DFT results

| compound | space group | system | theory | remark | result |
|---|---|---|---|---|---|
| VO2(B) | - | - | r2SCAN | - | density of states within about 0.4 eV of the Fermi level 0.350 states/eV per atom; spin polarisation near the Fermi level 99.98 %; largest spin moment on one atom 0.952 μB |
| Si3Ge3N8 | #146 | +3% uniaxial strain along [0001] | HSE06 | - | theoretical smallest direct gap 4.300 eV |
| In2Ga2PAs3 | #160 | - | PBEsol | - | volume 25 Å³/atom |
| Ti2PtNiSi2 | #31 | -0.75% biaxial strain in the (010) plane | BLYP | - | volume 15 Å³/atom |
| RuNbO4 | #65 | - | PBE | doubtful: it includes the strain energy of another functional's geometry | formation energy -1.8 eV/atom |
| AuInO2 | P63/mmc | -1.2% uniaxial strain along [11-20] | PET-OMat-S (machine-learned potential) | - | energy relative to the unstrained cell 0.756 meV/atom; uniaxial stress, positive in tension -1.325 GPa |
| SnSiO4 | #14 | - | PBEsol | doubtful | theoretical band gap 2.1 eV |
| Co2PdNi | #166 | -1% biaxial strain in the (0001) plane | PBEsol | - | density of states within about 0.2 eV of the Fermi level 1.167 states/eV per atom; spin polarisation near the Fermi level -63.19 %; largest spin moment on one atom 1.738 μB; energy relative to the unstrained cell 3.438 meV/atom; mean in-plane stress, positive in tension -4.951 GPa |